Crystal, System, Method, Remark, Result
α-cristobalite SiO2(101) with 4.9 Q³ silanols/nm², "N atom (in C6H20InN3; bonded to 2 C and In; accepting an H bond from O) of reacted In(NMe2)3 (turned into C6H20InN3 (with H2 from the slab, on O)), adsorbate coverage of 0.61 per nm²", HSE06 ΔSCF on r²SCAN+rVV10 geometries, "its lab check passed, but had no case like this; other products may be lower", binding energy E_b of the nitrogen 1s level with respect to the vacuum level of the surface without adsorbates (calibrated to one measured line) 404.16 eV
"TiN(111), with a full layer of O in the places of the next N, and H on one O in three", "N atom (bonded to 3 Ti of the surface) of adsorbed atomic N, coverage 1.08 per nm²", r²SCAN ΔSCF on r²SCAN+rVV10 geometries, "its lab check passed, but had no case like this; an idealized termination; a bond of the surface opens", "N 1s binding energy (referenced to the Fermi level, calibrated to one measured line) 396.00 eV; N 1s core-level shift with respect to the substrate line -1.22 eV; N 1s CLS in the initial-state approximation, relative to the substrate peak -1.28 eV; final-state (screening) contribution to the N 1s binding energy shift from the substrate line 0.06 eV"